Computed values

Formula	Symmetry	Case	Functional	Remark	Result
Co3Cu4	R3m	-	PBEsol+DMFT	-	largest lasting moment of a d shell in the paramagnet 0.850 μB; largest instantaneous moment of a d shell 1.619 μB
manganese palladium antimonide (Mn₃Pd₁₂Sb)	P4/mmm	neutral palladium vacancy (site 1 of 5), 32-atom cell	PBEsol+DMFT	-	largest lasting moment of a d shell in the paramagnet 4.194 μB; largest instantaneous moment of a d shell 4.272 μB
2H-VSe2	P63/mmc	sheet, 1 layer	PBEsol+DMFT	-	largest lasting moment of a d shell in the paramagnet 0.682 μB; largest instantaneous moment of a d shell 1.892 μB; mass enhancement of the quasiparticles 1.760
HfSe3	P21/m	Nb substituting for Hf, 1 in 8	PBEsol+DMFT	-	largest lasting moment of a d shell in the paramagnet 0.140 μB; largest instantaneous moment of a d shell 1.665 μB
Ti6Ru7Al16	Fm-3m	neutral Ti vacancy, 29-atom cell	PBEsol+DMFT	-	largest lasting moment of a d shell in the paramagnet 0.220 μB; largest instantaneous moment of a d shell 1.647 μB
copper chromium oxide (CuCrO₂)	Cmcm	-	PBEsol+DMFT	-	largest lasting moment of a d shell in the paramagnet 2.892 μB; largest instantaneous moment of a d shell 3.042 μB
copper niobium oxide (Cu₃Nb₂O₈)	P1̄	-	PBEsol+DMFT	not the ground state; doubtful: the run may have ended in a false, metastable or unconverged electronic or spin state	largest lasting moment of a d shell in the paramagnet 0.926 μB
CdNiC2O6	R-3	Co substituting for Ni, 1 in 7	PBEsol+DMFT	-	largest lasting moment of a d shell in the paramagnet 2.858 μB; largest instantaneous moment of a d shell 2.882 μB
HgTe	P3221	Co substituting for Hg, 8.33% Co	PBEsol+DMFT	-	largest lasting moment of a d shell in the paramagnet 2.744 μB; largest instantaneous moment of a d shell 2.817 μB
intermetallic Co₂AuSn	Pmmm	neutral tin vacancy, under +1% of biaxial strain in the (100) plane ({110} on the underlying tetragonal axes), 32-atom cell	PBEsol+DMFT	-	largest lasting moment of a d shell in the paramagnet 1.224 μB; largest instantaneous moment of a d shell 1.706 μB
Co3Si	P63/mmc	Ge substituting for Si, 1 in 6	PBEsol+DMFT	-	largest lasting moment of a d shell in the paramagnet 0.287 μB; largest instantaneous moment of a d shell 1.439 μB
orthorhombic Al₆Mn	-	lithium replacing aluminum (site 1 of 3), 1 in 24	PBEsol+DMFT	-	largest lasting moment of a d shell in the paramagnet 0.410 μB; largest instantaneous moment of a d shell 1.932 μB
intermetallic IrCu₂	P3̄m1	palladium replacing copper, 1 in 18	PBEsol+DMFT	-	largest lasting moment of a d shell in the paramagnet 0.023 μB; largest instantaneous moment of a d shell 0.659 μB
D019 SnTi₃	-	lead replacing tin, 25% Pb	PBEsol+DMFT	-	largest lasting moment of a d shell in the paramagnet 0.284 μB; largest instantaneous moment of a d shell 1.700 μB
Cu3Au-type Pt₃V	-	lutetium replacing vanadium, 1 in 8	PBEsol+DMFT	-	largest lasting moment of a d shell in the paramagnet 1.372 μB; largest instantaneous moment of a d shell 2.222 μB
Pt₃NiSi₄Ge₄	P4/mmm	-	PBEsol+DMFT	-	largest lasting moment of a d shell in the paramagnet 0.034 μB; largest instantaneous moment of a d shell 0.976 μB; mass enhancement of the quasiparticles 1.013